When Zn₃CuSr [Cmcm, #63] is calculated with DFT-PBEsol (remark: without LO-TO splitting), the highest optical phonon frequency at Γ is 206 cm⁻¹. When the (110) face of CoV₈ [I4/mmm, #139] (film thickness 12.3 Å) is calculated with r2SCAN+rVV10, the surface energy is 3.2 J m⁻². We ran DFT (r2SCAN) on W₂TiCr₂N₅ [P3m1, #156] and found that its density of electronic states g(E) within roughly 0.4 eV on either side of the Fermi level is 0.629 states/eV per atom. We ran DFT-PBEsol on Ta₁₀Ge₇ [P-31m, #162] and found that its stiffness matrix element C33 is 350.0 GPa, its stiffness matrix element C44 is 83.46 GPa, its isotropic Poisson ratio (VRH) is 0.293, its aggregate compressional wave velocity VP is 4.928 km/s, its aggregate shear-wave velocity VS is 2.665 km/s and its Debye temperature derived from elastic moduli is 349.4 K. We ran hybrid DFT (HSE06) on a (010) film of MnFe3Co (about 8 Å thick (on the ordered crystal's own axes), with Ni for the outermost Mn) (remark: doubtful) and found that its work function is 4.8 eV. When the (010) face of ZnBeS₂ [Cm, #8] (film thickness 9.0 Å) is calculated with HISS, the calculated Eg (direct) is 4.627 eV. When a neutral vacancy on the Si sublattice in InLa₂Si₂ [P4/mbm, #127] (30 atoms per supercell) is calculated with optB86b-vdW, the density of electronic states g(E) within roughly 0.4 eV on either side of the Fermi level is 0.504 states/eV per atom. When Na replacing Zr in Pd₃ZrGe₂ [Pmc2₁, #26] (1 out of 4) is calculated with DFT-PBEsol, the density of electronic states g(E) within roughly 0.4 eV on either side of the Fermi level is 0.487 states/eV per atom. We ran HISS on the (100) face of BiMgRb [P4/nmm, #129] (film thickness 9.9 Å) and found that its calculated Eg (direct) is 1.130 eV. When a neutral vacancy on the C sublattice (next to 6 Ta) in Ta₂HfV₂C₅ [R3m, #160] (40 atoms per supercell) is calculated with r2SCAN-L, the density of electronic states g(E) within roughly 0.4 eV on either side of the Fermi level is 0.398 states/eV per atom. When the (010) face of PtTiGe₂ [Pmc2₁, #26] (film thickness 19.3 Å) is calculated with rev-vdW-DF2 (remark: doubtful: it includes the strain energy of another functional's geometry), the surface energy is 1.5 J m⁻². When AgMoCl₆ [R-3, #148] is calculated with DFT-PBEsol, the density of electronic states g(E) within roughly 0.4 eV on either side of the Fermi level is 0.492 states/eV per atom, the spin polarisation near the Fermi level is 68.23 % and the largest on-site spin moment is 0.852 μ_B. When a neutral Ni vacancy (site 3 of 4) in Y3Ni8Ag [Cm] (36-atom cell) is calculated with DFT (r2SCAN), the average outward displacement of the defect's nearest neighbors is 0.034 Å and the maximum host-atom displacement is 0.067 Å. When a neutral Ru-on-Al antisite defect (next to 4 Al and 4 Ru) in Al₂RuTi [F-43m, #216] (32 atoms per supercell) is calculated with DD-r2SCANH (remark: doubtful: the run may have ended in a false, metastable or unconverged electronic or spin state), the calculated largest gap near EF is 0.453 eV, the calculated HOMO-LUMO gap is 0.000 eV, the net spin magnetization integrated over the cell is 0.245 μ_B and the largest on-site spin moment is 0.077 μ_B. We ran DFT (r2SCAN) on Ti replacing Hf (14-fold site) in Hf₃P [I-4, #82] (4.17% Ti substitution) and found that its density of electronic states g(E) within roughly 0.4 eV on either side of the Fermi level is 0.622 states/eV per atom. When Hf replacing Ti in In₃Rh₂Ti₃ [P-62m, #189] (1 out of 9) is calculated with DFT-PBEsol, the substitutional energy is -0.1 eV. When a neutral As-on-Ga antisite defect (site 1 of 2) in ordered In₀.₅Ga₀.₅As [I-42m, #121] (32-atom supercell, elemental reference states) is calculated with PET-MAD-S 1.6 (machine-learned potential), the E_f is 1.9 eV. When In₃Au₂PtY₃ [P-62m, #189] is calculated with DFT (r2SCAN), the density of electronic states g(E) within roughly 0.2 eV on either side of the Fermi level is 0.426 states/eV per atom. We ran DFT-PBEsol on Cd replacing Mo in Cr3Si-type trimolybdenum silicide (1 out of 24) (remark: doubtful: the average over energy may be far from the value at the Fermi level itself, and can even change the other way) and found that its density of electronic states g(E) within roughly 0.4 eV on either side of the Fermi level is 0.516 states/eV per atom. When a neutral vacancy on the S sublattice (site 2 of 6) in W₃NbS₆Te₂ [Cm, #8] (24 atoms per supercell) is calculated with MS0, the density of electronic states g(E) within roughly 0.4 eV on either side of the Fermi level is 0.311 states/eV per atom. We ran DFT-PBEsol on ZrNb2Mo [P4/mmm] and found that its lowest optical phonon frequency at Γ (imaginary shown as negative) is 117.2 cm⁻¹. We ran MS2 on tantalum pentoxide [C2/m, #12] and found that its calculated band gap Eg is 3.4 eV. Experimentally, Ta2O5 (phase not stated) has a band gap of 4.0 eV (n-type). When a neutral Sc-on-Y antisite in YSc2Cu [Cmcm] (32-atom cell) is calculated with vdW-DF2, the density of electronic states g(E) within roughly 0.4 eV on either side of the Fermi level is 1.237 states/eV per atom. We ran PET-OMat-S (machine-learned potential) on IrCo₂Fe₁₃ [P4/mmm, #123] and found that its bulk modulus is 157 GPa. We ran DFT-PBEsol on ThPo₂Br₂ [C2/m, #12] and found that its mean atomic volume is 35 Å3/atom. When the (101) surface of AuAg2S2 [I4/mmm] (7.2 Å film) is calculated with DFT (r2SCAN), the surface energy is 0.4 J m⁻². We ran PET-OMAD-S (machine-learned potential) on the (11-20) face of GaYN₂ [P3m1, #156] (film thickness 5.3 Å) and found that its surface energy is 1.0 J m⁻². We ran PET-OMAD-S (machine-learned potential) on Mo₃Nb₂Ta [Amm2, #38] (remark: without LO-TO splitting) and found that its highest optical phonon frequency at Γ is 245 cm⁻¹. We ran DFT (r2SCAN) on the (010) face of ordered Mg₀.₂₅Cd₀.₅Zn₀.₂₅O [C2/m, #12] (film thickness 7.9 Å) and found that its ionization energy is 4.8 eV. We ran r2SCAN+D3(BJ)-ATM on Te replacing Cl (site 1 of 2) in AuFrCl₃ [I4/mmm, #139] (1 out of 24) and found that its calculated largest gap near EF is 0.535 eV and its calculated HOMO-LUMO gap is 0.000 eV. When Cs3Rb2AuBi2 [R-3m] is calculated with AM05 (remark: doubtful: it includes the strain energy of another functional's geometry), the ΔEf is -0.4 eV per atom. We ran DFT (r2SCAN) on the (11-20) face of WTiP₂ [P-3m1, #164] (film thickness 11.2 Å) and found that its work function is 4.4 eV.